r2SCAN predicts that a neutral O vacancy (site 2 of 3) in KTaO3 (C2/m) (30-atom cell) has a net spin moment of the cell of 2 μB.

r²SCAN+D3(BJ) gives a substitutional hydrogen impurity at the oxygen site in rhombohedral Be2BO3F (R-3c) (substitution level 1/18) a net spin moment of the cell of 1 μB and a largest spin moment on one atom of 0.042 μB.

BEEF-vdW predicts that a substitutional silicon impurity at the oxygen site (site 3 of 3) in molybdic oxide-II (P21/m) (substitution level 1/24) (remark: doubtful) has a net spin moment of the cell of 0.444 μB and a largest spin moment on one atom of 0.102 μB.

mBEEF gives a substitutional chromium impurity at the hafnium site in B1 hafnium(IV) carbide (substitution level 1/16) (remark: doubtful) a net spin moment of the cell of 2.608 μB.

N12 predicts that Cd substituting for Al (site 6 of 8) in Al8AsSb7 (P3m1) (1 in 32) (remark: doubtful: the moment doesn't fit the electron count, so bands are partly filled on this k-mesh) has a net spin moment of the cell of 0.550 μB and a largest spin moment on one atom of 0.051 μB.

r2SCAN gives S substituting for Se (next to 1 Mn and 3 Sb) in MnSb4Se7 (C2/m) (1 in 21) (remark: not the ground state) a net spin moment of the cell of 15 μB and a largest spin moment on one atom of 4.355 μB.

PBEsol gives a neutral germanium-site vacancy in a sheet of Ge2PtS2Te2 (supercell of 35 atoms) (remark: doubtful) a net spin moment of the cell of 0.476 μB and a largest spin moment on one atom of 0.022 μB.

r²SCAN+D3(BJ) predicts that a substitutional sulfur impurity at the oxygen site (site 1 of 4) in monoclinic HfVO4 (C2/m) (substitution level 1/24) has a net spin moment of the cell of 6 μB and a largest spin moment on one atom of 0.809 μB.